DFT results

Crystal	Method	Remark	n-type barrier height [eV]	p-type barrier height [eV]
interface between ScSb and O-terminated diamond (100)	r2SCAN with HSE06 band edges	this method failed its lab check	3.16	2.13
Fm-3m Rh(111) on I4/mcm CsN3(110)	r2SCAN+rVV10 with HSE06 band edges	this method failed a lab check: a barrier's change between two metals on one substrate	4.85	0.55